DFT results

Within HSE06, SnSeTe (P3m1) is found to have a near-Fermi-level density of states (DOS, window half-width ≈ 0.2 eV) of 0.462 states/eV per atom and an average band velocity magnitude at E_F of 6.840 10⁵ m/s.
Within r²SCAN+SOC, MgAgSn (P63/mmc) (remark: doubtful) is found to have a near-Fermi-level density of states (DOS, window half-width ≈ 0.2 eV) of 0.436 states/eV per atom.
Within LDA, Ni5SbTe2 (I4/mmm) is found to have a near-Fermi-level density of states (DOS, window half-width ≈ 0.2 eV) of 0.773 states/eV per atom.
TiIrCu4 (F-43m) was studied in r2SCAN, where its near-Fermi-level density of states (DOS, window half-width ≈ 0.2 eV) equals 0.776 states/eV per atom, its Drude plasma energy ħω_p averaged over directions equals 3.206 eV and its direction-averaged ρλ equals 11.50 10⁻¹⁶ Ω m².
ZrN (P-62m) ((0001) biaxial strain, ε = +2.4%) was studied in r²SCAN+rVV10, where its near-Fermi-level density of states (DOS, window half-width ≈ 0.2 eV) equals 0.657 states/eV per atom.
Within PBEsol, TiCu4ZnAl2 (P4/mmm) is found to have a near-Fermi-level density of states (DOS, window half-width ≈ 0.2 eV) of 0.397 states/eV per atom, a Voigt–Reuss–Hill shear modulus of 57.33 GPa, a VRH Young's modulus of 151.1 GPa, a second-order elastic constant C11 of 232.5 GPa, a second-order elastic constant C12 of 58.71 GPa and a second-order elastic constant C13 of 124.7 GPa.
Within HSEsol, Pt2Fe7 (P-31m) is found to have a near-Fermi-level density of states (DOS, window half-width ≈ 0.2 eV) of 0.320 states/eV per atom, a spin polarisation near the Fermi level of -29.07 % and a maximum site-projected spin moment of 3.228 Bohr magnetons.
Within PBEsol, W3Ta (Pmm2) (remark: doubtful) is found to have a near-Fermi-level density of states (DOS, window half-width ≈ 0.2 eV) of 0.689 states/eV per atom.
CrTiWN3 (P3m1) was studied in r²SCAN+rVV10, where its near-Fermi-level density of states (DOS, window half-width ≈ 0.2 eV) equals 0.398 states/eV per atom.
LaMo2Si2C (P4/mmm) was studied in OFR2, where its near-Fermi-level density of states (DOS, window half-width ≈ 0.2 eV) equals 0.480 states/eV per atom.
FeGa2Te4 (P-42m) was studied in TM (remark: not the ground state), where its near-Fermi-level density of states (DOS, window half-width ≈ 0.2 eV) equals 0.121 states/eV per atom, its spin polarisation near the Fermi level equals 17.44 % and its maximum site-projected spin moment equals 3.204 Bohr magnetons.
Within optB88-vdW, TiW (P4/nmm) is found to have a near-Fermi-level density of states (DOS, window half-width ≈ 0.2 eV) of 1.505 states/eV per atom and an average band velocity magnitude at E_F of 3.206 10⁵ m/s.
MgNi3S4 (P-43m) was studied in BEEF-vdW, where its near-Fermi-level density of states (DOS, window half-width ≈ 0.2 eV) equals 0.911 states/eV per atom.
TaV3Ge2C2 (P3m1) was studied in OFR2, where its near-Fermi-level density of states (DOS, window half-width ≈ 0.2 eV) equals 0.529 states/eV per atom.
Within PBEsol, MgPtPd2 (P4/mmm) is found to have a near-Fermi-level density of states (DOS, window half-width ≈ 0.2 eV) of 0.998 states/eV per atom, an average band velocity magnitude at E_F of 3.729 10⁵ m/s, a Voigt–Reuss–Hill shear modulus of 60.53 GPa, a VRH Young's modulus of 162.4 GPa, a second-order elastic constant C11 of 216.7 GPa and a second-order elastic constant C12 of 138.3 GPa.
Within HSE06, MgY3O (Pm-3m) is found to have a near-Fermi-level density of states (DOS, window half-width ≈ 0.2 eV) of 0.405 states/eV per atom, a Voigt–Reuss–Hill shear modulus of 52.42 GPa, a VRH Young's modulus of 127.0 GPa, a second-order elastic constant C11 of 128.9 GPa, a second-order elastic constant C12 of 45.42 GPa and a second-order elastic constant C44 of 61.04 GPa.